Computed values

The neutral point defect O(i) in Hg10SSeTe8 in P1 (supercell of 40 atoms) was studied in HSE06, where its calculated widest gap in the density of states around EF equals 0.226 eV and its calculated occupied-unoccupied gap equals 0.226 eV.
Al3In3P2Sb4 in P1 was studied in HSE06, where its calculated widest gap in the density of states around EF equals 0.591 eV and its calculated occupied-unoccupied gap equals 0.591 eV.